Calculations on Sr3Fe2O4I2 (space group I4/mmm, #139) with r²SCAN yield a net magnetization of 0.70 μB/atom. Calculations on CoNi2Ga (space group P4/mmm, #123) with AM05 yield a net magnetization of 0.46 μB/atom. With GGA-PBEsol, we obtain for ZrTiMoO6 (space group Cm, #8) (at the lattice parameters of HfZrMoO6) a net magnetization of 0.22 μB/atom. Calculations on CoNi (space group C2/m, #12) with GGA-PBEsol yield a net magnetization of 1.17 μB/atom. When CoNi (Fm-3m) is measured, the saturation moment per atom is 1.2 μB (extrapolated to 0 K and infinite field, magnetic induction). Calculations on RbMnBi (space group P4/nmm, #129) with r²SCAN (remark: not the ground state) yield a net magnetization of 1.66 μB/atom. With HSE12s, we obtain for Ba2CoPO6 (space group Fm-3m, #225) (AFM, alternating (001) planes) a net magnetization of 0.00 μB/atom. With vdW-DF2, we obtain for Mn2RuZnC (space group P4/mmm, #123) (at the lattice parameters of Mn2CoZnC) a net magnetization of 1.05 μB/atom. Calculations on SrMnNiSi2 (space group C2) (on the lattice of SrMnNiGe2) with HSE yield a net magnetization of 0.70 μB/atom. With HSE, we obtain for Mg5Ni3O8 (space group R-3m, #166) (up-up-down spin configuration) a net magnetization of 0.12 μB/atom. With MS-PBEl, we obtain for Mo2IrCo5 (space group Amm2, #38) a net magnetization of 0.45 μB/atom. Calculations on FeCo4Pt (space group P6/mmm) (+3% shear strain between [0001] and [11-20]) with optB88-vdW yield a net magnetization of 1.62 μB/atom. With DFT-LDA, we obtain for CoPt2Ni5 (space group I4/mmm, #139) (uniaxial strain ∥ [001]: +0.75%) a net magnetization of 0.66 μB/atom. Calculations on Ag2AlFeCl6I2 (space group P1, #1) (AFM, alternating (010) planes) with HLE17 yield a net magnetization of 0.00 μB/atom. Calculations on Co3As (space group Pm-3n, #223) with HSE yield a net magnetization of 1.47 μB/atom. With GGA-PBEsol, we obtain for η-Mn3N2 (magnetic ordering: ferromagnetic) a net magnetization of 1.30 μB/atom. Calculations on Fe2Co3Zn (space group P-3m1, #164) with GGA-PBEsol yield a net magnetization of 1.53 μB/atom.